Simulation summary

FeCuCaGe2 (I-4m2) | AM05 (remark: not the ground state; doubtful: it includes the strain energy of another functional's geometry) | formation energy -0.3 eV per atom
LaBaNO (R3m), -1.6% biaxial strain in the (0001) plane | r2SCAN | electron effective mass 0.61 electron masses
Ag6Pt (I4/mmm) | PBEsol | volume 16 Å³ per atom
ScCsSe2O8 (P-3m1) | PBEsol | formation energy -1.6 eV per atom